Crystal, Space group, Case, expt., Method, Remark, Specific surface energy [J/m^2]
orthorhombic Ta2WSi6, No. 21, "(001) facet, 19.6 Å thick film", -, GGA-PBE, doubtful: it includes the strain energy of another functional's geometry, 2.23
cubic CeS, No. 225, "(110) facet, 7.9 Å thick film", -, GGA-PBEsol, -, 1.42
baddeleyite-type TiO2, No. 14, "(100) facet, 4.7 Å thick film", "TiO2 (rutile, P42/mnm): mean surface energy 2.2 J/m² (calorimetry)", GGA-PBEsol, -, 1.06
B1 CaSe, -, "(110) facet, 4.2 Å thick film", -, GGA-PBE, -, 0.63
rhombohedral Li2SbNbO6, No. 148, "(11-20) facet, 10.4 Å thick film", -, MACE-MPA-0 (machine-learned potential), -, 1.00
fcc Al, -, "(001) facet, 10.0 Å thick film", Al (Fm-3m): mean surface energy 0.98 J/m² (crystal-vapor), GGA-PBEsol, -, 1.10
Sr2ZrTiO6, I4/m, "(100) surface, 8.4 Å film", -, PET-MAD-S 1.6+D3(BJ) (machine-learned potential), -, 1.47
CoPd, P63/mmc, "(10-10) surface, 9.2 Å film", -, GGA-PBEsol, -, 1.83